DFT results

m-HfO2, Ba–F defect pair (Ba_Hf–F_O), oxygen site having 3 hafnium neighbours, mean distance 2.08 Å, excess of spin-up over spin-down worth 1 μB at charge +2 and 0 μB at charge +1; HSE06 (remark: the host also self-traps holes; such energies were too low in their lab check); vertical hole photoionization energy of the defect in charge state +2: 2.05 eV
α-Ge, vacancy–O defect pair (V_Ge–O_i), M_tot = 1 μ_B at q = -1, M_tot = 0 μ_B at q = -2; DD-r2SCAN (remark: such values missed their lab check); vertical photoionization energy for electron emission from charge state -2: 0.27 eV; vertical emission energy for radiative hole capture at charge state -2: 0.43 eV; vertical hole photoionization energy of the defect in charge state -1: 0.67 eV
argutite (GeO2), Os-on-Ge substitution (Os_Ge), M_tot = 2 μ_B at q = 0, M_tot = 1 μ_B at q = -1; r2SCAN (remark: one charge would lose its carrier to a band; such energies were too low in their lab check); vertical photoionization energy for electron emission from charge state -1: 0.23 eV; vertical emission energy for radiative hole capture at charge state -1: 2.28 eV
monoclinic Ga2O3, Se-on-O substitution (Se_O), 3-fold Ga-coordinated O site, mean distance 1.91 Å, total magnetic moment 0 μB for q = +4 and 1 μB for q = +3, metastable configuration for q = +4; r2SCAN (remark: it has rearranged away from the named sites; one charge is never the lowest (negative U); an unsure charge correction; the host also self-traps holes; such energies were too low in their lab check); vertical hole photoionization energy of the defect in charge state +4: 2.49 eV
HfZrO4 (Pc, monoclinic), La-on-Hf substitution (La_Hf), M_tot = 1 μ_B at q = 0, M_tot = 0 μ_B at q = -1; HSE06 (remark: the same atoms are lower as another defect; the host also self-traps holes; such energies were too low in their lab check); vertical hole photoionization energy of the defect in charge state 0: 2.19 eV
wurtzite AlN (P63mc), Se on N's site, net spin 0 μB at charge +1 and 1 μB at charge 0; HSE06 (remark: such energies were too low in their lab check); vertical photoionization energy for electron emission from charge state 0: 1.75 eV; vertical emission energy for radiative hole capture at charge state 0: 3.84 eV
alpha-GaN, F–H defect pair (F_N–H_i), M_tot = 0 μ_B at q = +3, M_tot = 1 μ_B at q = +2; HSE06 (remark: one charge is never the lowest (negative U); the pair isn't bound at some charges; such energies were too low in their lab check); vertical photoionization energy for electron emission from charge state +2: 1.85 eV; vertical emission energy for radiative hole capture at charge state +2: 1.37 eV
anatase TiO2 (I41/amd), Cu on Ti's site, net spin 5 μB at charge +2 and 4 μB at charge +1; DD-r2SCAN (remark: the same atoms are lower as another defect; the host also self-traps holes; such values missed their lab check); vertical hole photoionization energy of the defect in charge state +2: 1.97 eV
beta-Si3N4, Si–H defect pair (Si_N–H_i), nitrogen site having 3 silicon neighbours, mean distance 1.74 Å, excess of spin-up over spin-down worth 0 μB at charge 0 and 1 μB at charge -1; HISS (remark: one charge is never the lowest (negative U); such values missed their lab check); vertical photoionization energy for electron emission from charge state -1: 2.71 eV; vertical emission energy for radiative hole capture at charge state -1: 3.91 eV
monoclinic ZrO2 (P2_1/c, monoclinic), Ir-on-Zr substitution (Ir_Zr), M_tot = 0 μ_B at q = -1, M_tot = 1 μ_B at q = -2; r2SCAN (remark: a lower electronic state was found; one charge is never the lowest (negative U); such energies were too low in their lab check); vertical photoionization energy for electron emission from charge state -2: 3.44 eV
A-type La2O3, O self-interstitial (O_i), M_tot = 1 μ_B at q = +1, M_tot = 0 μ_B at q = 0; r2SCAN (remark: one charge is never the lowest (negative U); one charge would lose its carrier to a band; the host also self-traps holes; such energies were too low in their lab check); vertical hole photoionization energy of the defect in charge state +1: 0.74 eV
bixbyite In2O3, Sn–vacancy defect pair (Sn_In–V_O), indium site having 6 oxygen neighbours, mean distance 2.19 Å, excess of spin-up over spin-down worth 1 μB at charge +2 and 0 μB at charge +1; r2SCAN (remark: one charge is never the lowest (negative U); the pair isn't bound at some charges; such energies were too low in their lab check); vertical photoionization energy for electron emission from charge state +1: 1.08 eV
h-BN (P63/mmc), Si on B's site, net spin 0 μB at charge +1 and 1 μB at charge 0; r2SCAN (remark: such energies were too low in their lab check); vertical photoionization energy for electron emission from charge state 0: 3.71 eV; vertical emission energy for radiative hole capture at charge state 0: 1.08 eV
InGaZnO4 (P2/m, monoclinic), Al–O defect pair (Al_Zn–O_i), ordered-cation model, N↑ − N↓ equivalent to 1 μB at q = 0 and 0 μB at q = -1; HISS (remark: one charge is never the lowest (negative U); such values missed their lab check); vertical photoionization energy for electron emission from charge state -1: 3.30 eV; vertical emission energy for radiative hole capture at charge state -1: 0.74 eV
4H-SiC (P63mc), C on Si's site next to Cl on C's site, on the hexagonal site of C and the quasi-cubic site of Si, net spin 1 μB at charge 0 and 0 μB at charge -1; HISS (remark: the same atoms are lower as another defect; depends on the cell's size; such values missed their lab check); vertical photoionization energy for electron emission from charge state -1: 1.00 eV; vertical emission energy for radiative hole capture at charge state -1: 2.68 eV
cubic Y2O3, Zn-on-Y substitution (Zn_Y), yttrium site having 6 oxygen neighbours, mean distance 2.28 Å, excess of spin-up over spin-down worth 1 μB at charge -2 and 0 μB at charge -3; HSE06 (remark: it has rearranged away from the named sites; one charge is never the lowest (negative U); such energies were too low in their lab check); vertical photoionization energy for electron emission from charge state -3: 1.98 eV
cubic GaP, P vacancy (V_P), M_tot = 0 μ_B at q = -1, M_tot = 1 μ_B at q = -2; DD-r2SCAN (remark: one charge is never the lowest (negative U); such values missed their lab check); vertical photoionization energy for electron emission from charge state -2: 0.61 eV; vertical emission energy for radiative hole capture at charge state -2: 1.75 eV; vertical hole photoionization energy of the defect in charge state -1: 2.33 eV
sapphire (Al2O3), F–H defect pair (F_O–H_i), net magnetization 1 μB (q = -1), 0 μB (q = -2), metastable geometry for q = -1; HSE06 (remark: one charge is never the lowest (negative U); it has rearranged away from the named sites; such energies were too low in their lab check); vertical photoionization energy for electron emission from charge state -2: 3.16 eV; vertical emission energy for radiative hole capture at charge state -2: 4.96 eV
diamond cubic Si (Fd-3m), N on Si's site next to Sn on Si's site, net spin 1 μB at charge 0 and 0 μB at charge -1; HSE06 (remark: such energies were too low in their lab check); vertical photoionization energy for electron emission from charge state -1: 0.46 eV; vertical emission energy for radiative hole capture at charge state -1: 0.68 eV
B1 MgO, Ga-on-Mg substitution (Ga_Mg), M_tot = 0 μ_B at q = +1, M_tot = 1 μ_B at q = 0; HSE06 (remark: one charge is never the lowest (negative U); such energies were too low in their lab check); vertical photoionization energy for electron emission from charge state 0: 2.44 eV; vertical emission energy for radiative hole capture at charge state 0: 4.10 eV
α-quartz SiO2, C–Ge defect pair (C_Si–Ge_Si), M_tot = 0 μ_B at q = 0, M_tot = 1 μ_B at q = -1; HISS (remark: one charge is never the lowest (negative U); such values missed their lab check); vertical photoionization energy for electron emission from charge state -1: 4.16 eV; vertical emission energy for radiative hole capture at charge state -1: 4.81 eV
alpha-CaF2, F vacancy (V_F), M_tot = 0 μ_B at q = +1, M_tot = 1 μ_B at q = 0; HISS (remark: such values missed their lab check); vertical photoionization energy for electron emission from charge state 0: 4.03 eV; vertical emission energy for radiative hole capture at charge state 0: 6.57 eV; vertical hole photoionization energy of the defect in charge state +1: 10.58 eV
C (Fd-3m), O on C's site next to a vacancy of C, net spin 3 μB at charge -1 and 2 μB at charge -2; r2SCAN (remark: the spin is unsure; such energies were too low in their lab check); vertical photoionization energy for electron emission from charge state -2: 0.25 eV; vertical emission energy for radiative hole capture at charge state -2: 4.11 eV